formula & system & method & remark & number of conduction electrons per impurity atom \\
\hline
β-Ga2O3 (C2/m) with Br on 5.56% of the O sites (3.2×10²¹ cm⁻³) & periodic array of neutral dopants, site beside 3 Ga (1 of them tetrahedral), at the undoped r2SCAN lattice, no spin-orbit coupling & HSE06 on r2SCAN geometries & not checked against measurements; forms that distort the whole host were lower & 1 \\
bulk SiGe (F-43m) in which 3.7% of the silicon sites are occupied by phosphorus (impurity density 8.7×10²⁰ cm⁻³) & ordered alloy, periodic array of neutral dopants, at the undoped r2SCAN lattice, no spin-orbit coupling & DFT-r2SCAN & not checked against measurements & 1 \\
Si-substituted R3m InGaZnO4 (In-site fraction 4%, dopant density 4.9×10²⁰ cm⁻³) & crystal with Ga and Zn in separate layers, periodic array of neutral dopants, at the undoped r2SCAN lattice, no spin-orbit coupling & LAK on r2SCAN geometries & not checked against measurements & 1 \\
4H-SiC (P63mc) with a substitutional Bi concentration of 1.3×10²¹/cm³ (2.78% of C lattice sites) & periodic array of neutral dopants, site beside 4 Si (hexagonal), at the undoped r2SCAN lattice, site symmetry 3m, no spin-orbit coupling & TASK on r2SCAN geometries & not checked against measurements; another form is close in energy, and other methods may prefer it; one dopant per cell can't show mixed charge states & 1 \\